Simulation summary

## solid C8H18Cl4Si2 (SMILES CC(C)(C)[Si](Cl)(Cl)[Si](Cl)(Cl)C(C)(C)C), molecular crystal, space group P-1, 1 formula unit per primitive cell
rev-vdW-DF2 results
mean Si–Cl bond distance: 2.084 angstrom
mean Si–C bond distance: 1.899 angstrom
mean Si-Si bond length: 2.371 Å
closest approach of hydrogen atoms in different molecules: 2.33 angstrom
min. intermol. Cl-H dist.: 2.98 angstrom
min. intermol. Cl-C dist.: 3.58 angstrom